First-principles data

Compound & Symmetry & Method & Remark & K/G & Speed of sound (longitudinal) [km s⁻¹] & v$_t$ [km s⁻¹] & Average sound speed v$_{avg}$ [km s⁻¹] & Characteristic Debye temperature Θ [K] & κ$_{min}$ [W/(m·K)] \\
\hline
Ba$_3$Fe$_2$InO$_8$ & P$\bar{3}$m1 & r²SCAN+U & - & 2.09 & 5.18 & 2.80 & 3.12 & 370 & 0.95 \\
CrPSe$_2$S$_2$ & C2/m & r²SCAN+rVV10 & - & 1.91 & 3.66 & 2.03 & 2.26 & 241 & 0.55 \\
TiMnAs & Pnma & DFT-r2SCAN & metallic, and in good metals electrons carry most of the heat & 1.38 & 5.77 & 3.51 & 3.87 & 472 & 1.2 \\
Mg2Cu6Ga5 & Pm-3 & DFT-r2SCAN & metallic, and in good metals electrons carry most of the heat & 2.02 & 5.06 & 2.76 & 3.08 & 379 & 1.0 \\